Calculated properties

DFT-r2SCAN gives Si-site N impurity at the 90-degree Shockley partial dislocation in Si (elemental silicon) (Fd$\bar{3}$m) (Burgers vector 1/6⟨112⟩, line along ⟨110⟩, glide plane (111), core structure: glide set, with the double-period reconstruction, one defect per 15.4 Å of line) (remark: this method missed its lab check) a binding energy to the dislocation (positive if they attract, Fermi level 0.07 eV above the valence band) of 1.21 eV and a binding energy to the dislocation (positive if they attract, Fermi level 0.59 eV above the valence band) of 1.35 eV. HSE06 on r2SCAN geometries gives H interstitial at the Si-core 90° basal Shockley partial dislocation in SiC (carborundum) (P6$_{3}$mc) (4H polytype, Burgers vector 1/3⟨1-100⟩, line along ⟨11-20⟩, glide plane (0001), core structure: glide set, with the double-period reconstruction, one defect per 12.3 Å of line) (remark: the same calculation in r2SCAN missed its lab check in Si) a binding energy to the dislocation (positive if they attract, Fermi level 0.6 eV above the valence band) of 1.39 eV and a binding energy to the dislocation (positive if they attract, Fermi level 2.91 eV above the valence band) of 0.75 eV. HSE06 on r2SCAN geometries predicts that V_N at the a-type TED in GaN (gallium mononitride) (P6$_{3}$mc) (Burgers vector 1/3⟨11-20⟩, line along [0001], glide plane (1-100), core structure: 5/7 ring, one defect per 10.4 Å of line) (remark: the same calculation in r2SCAN missed its lab check in Si) has a binding energy to the dislocation (positive if they attract, Fermi level 1.6 eV above the valence band) of 2.58 eV and a binding energy to the dislocation (positive if they attract, Fermi level 2.8 eV above the valence band) of 4.18 eV. r2SCAN on PBEsol geometries predicts that Hf on Mo's site at the ⟨100⟩ edge dislocation in Mo (Im-3m) (Burgers vector ⟨100⟩, line along ⟨011⟩, glide plane (011), one defect per 8.9 Å of line) (remark: this method missed its lab check in other metals) has a binding energy to the dislocation (positive if they attract) of 0.93 eV. HSE06 on r2SCAN geometries predicts that the Ga vacancy at the Ga-core 30° Shockley partial in GaAs (gallium monoarsenide) (F$\bar{4}$3m) (Burgers vector 1/6⟨112⟩, line along ⟨110⟩, glide plane (111), core structure: glide set, with its core atoms paired along the line, one defect per 16.0 Å of line) (remark: the same calculation in r2SCAN missed its lab check in Si; includes the potential of a charged line, which depends on the cell) has a binding energy to the dislocation (positive if they attract, Fermi level 0.42 eV above the valence band) of 2.22 eV and a binding energy to the dislocation (positive if they attract, Fermi level 1.27 eV above the valence band) of 0.64 eV. HSE06 on r2SCAN geometries predicts that Li interstitial at the 90° Shockley partial dislocation in Ge (germanium) (Fd$\bar{3}$m) (Burgers vector 1/6⟨112⟩, line along ⟨110⟩, glide plane (111), core structure: glide set, with the double-period reconstruction, one defect per 16.1 Å of line) (remark: the same calculation in r2SCAN missed its lab check in Si; an electronic state is unsure) has a binding energy to the dislocation (positive if they attract, Fermi level 0.04 eV above the valence band) of 0.25 eV and a binding energy to the dislocation (positive if they attract, Fermi level 0.61 eV above the valence band) of 0.25 eV.